First-principles data

crystal & system & method & remark & quadrupole coupling constant C_Q of ¹¹⁵In [MHz] & EFG tensor asymmetry \\
\hline
low-density amorphous InGaZnO$_{4}$ (5.53 g/cm³) & In atom (bonded to 6 O; 3.10 Å from the defect) at interstitial H (charge -1; as a hydroxyl; nearest metals In at 2.5 Å, Ga at 2.6 Å, In at 2.8 Å, In at 2.8 Å and Zn at 2.9 Å) & r2SCAN & such values missed their lab check, which had only other elements; a learned potential made the glass; it may ionize in a larger cell; metals trap two of the electrons, and in HSE06 such forms are almost never as stable as charge +1 & -99 & 0.67 \\